Computed values

Pb$_6$SeS$_5$ (No. 12)
functional: r2SCAN+rVV10 shifted to the HSE06 gap
theoretical energy difference ΔE (absorption onset minus band gap): 0.15 eV
direct absorption edge (α = 10 μm⁻¹): 1.93 eV
absorption coefficient at 589 nm from direct transitions: 14 per μm
ideal PCE at 0.5 μm absorber thickness (direct transitions only): 22.8 %

NaMnVSe$_3$ (No. 11)
functional: r2SCAN shifted to the HSE06 gap
theoretical energy difference ΔE (absorption onset minus band gap): 0.36 eV
direct absorption edge (α = 10 μm⁻¹): 1.15 eV
absorption coefficient at 589 nm from direct transitions: 14 per μm
ideal PCE at 0.5 μm absorber thickness (direct transitions only): 6.7 %

Ca$_3$AsP$_2$ (No. 189)
functional: r2SCAN+rVV10 shifted to the HSE06 gap
theoretical energy difference ΔE (absorption onset minus band gap): 1.01 eV
direct absorption edge (α = 10 μm⁻¹): 2.50 eV
absorption coefficient at 589 nm from direct transitions: 1.1 per μm
ideal PCE at 0.5 μm absorber thickness (direct transitions only): 8.2 %

ZnCrTeO$_6$ (No. 163)
functional: r2SCAN shifted to the HSE06 gap
theoretical energy difference ΔE (absorption onset minus band gap): 0.07 eV
direct absorption edge (α = 10 μm⁻¹): 2.44 eV
absorption coefficient at 589 nm from direct transitions: 0.00 per μm
ideal PCE at 0.5 μm absorber thickness (direct transitions only): 15.6 %

KAg$_2$PS$_4$ (No. 121)
functional: r2SCAN shifted to the HSE06 gap
theoretical energy difference ΔE (absorption onset minus band gap): 1.16 eV
direct absorption edge (α = 10 μm⁻¹): 3.81 eV
absorption coefficient at 589 nm from direct transitions: 0.00 per μm
ideal PCE at 0.5 μm absorber thickness (direct transitions only): 1.3 %

Sr$_2$MgN$_2$ (No. 72)
functional: r2SCAN shifted to the HSE06 gap
theoretical energy difference ΔE (absorption onset minus band gap): 0.09 eV
direct absorption edge (α = 10 μm⁻¹): 3.36 eV
absorption coefficient at 589 nm from direct transitions: 0.89 per μm
ideal PCE at 0.5 μm absorber thickness (direct transitions only): 17.3 %

β-NaFeO2-type CdGeN$_2$
functional: r2SCAN shifted to the HSE06 gap
theoretical energy difference ΔE (absorption onset minus band gap): 0.08 eV
direct absorption edge (α = 10 μm⁻¹): 3.40 eV
absorption coefficient at 589 nm from direct transitions: 0.00 per μm
ideal PCE at 0.5 μm absorber thickness (direct transitions only): 15.4 %

LiScI4 (C2/m)
functional: r2SCAN+rVV10 shifted to the HSE06 gap
theoretical energy difference ΔE (absorption onset minus band gap): 0.03 eV
direct absorption edge (α = 10 μm⁻¹): 3.41 eV
absorption coefficient at 589 nm from direct transitions: 0.00 per μm
ideal PCE at 0.5 μm absorber thickness (direct transitions only): 8.3 %